BiSbSeTe2 (R3m), sheet, 3 layers | PBE+D3(BJ) | cleavage energy 0.45 J/m2
ZrSSe (P3m1), two-dimensional crystal, 4 layers thick | PBE+D3(BJ) | cleavage energy 0.45 J/m2
BP (boron monophosphide) (P-6m2), two-dimensional crystal, 1-layer slab | optB86b-vdW | cleavage energy 0.38 J/m2
HfTiS2Se2 (Cm), two-dimensional crystal, 1-layer slab | PBE+D3(BJ) | cleavage energy 0.46 J/m2
Mo2SSe3 (Pmn2_1), two-dimensional crystal, 1-layer slab | PBE+D3(BJ) | cleavage energy 0.55 J/m2
ZnGeBr6 (R3), two-dimensional crystal, 3 layers thick | PBEsol+D3 | cleavage energy 0.28 J/m2
MoSn2S6 (R-3), two-dimensional crystal, 2 layers thick | DFT-LDA (remark: doubtful: the cells may differ in a second way, such as a distortion that only some of them made, so their differences needn't come from the stated change) | cleavage energy 0.25 J/m2
Pt3Se4S2 (R3), two-dimensional crystal, 1-layer slab | r2SCAN+D3(BJ)-ATM | cleavage energy 0.31 J/m2